Compound	Case	Theory	Remark	net Bader charge of the hafnium atom in the ground state [e]	QTAIM charge of Hf in the presence of the core hole, including the hole's charge [e]
hydroxylated monoclinic HfO₂ (1̄11) facet with 2.3 terminal OH and 2.3 μ-OH groups per nm²	surface Hf atom (bonded to 6 O, and to O of the adsorbate; 1.6 Å below the adsorbate-free surface's top heavy atom) beside the adsorbed product of the step O-GaEt2* + H2O → O-GaEt(OH)* + C2H6 (earlier: GaEt3 binds at O-H and loses Et as C2H6), coverage 0.76 × 10¹⁴ cm⁻²	r2SCAN on r2SCAN+rVV10 geometries	the product may have lower forms	2.68	2.82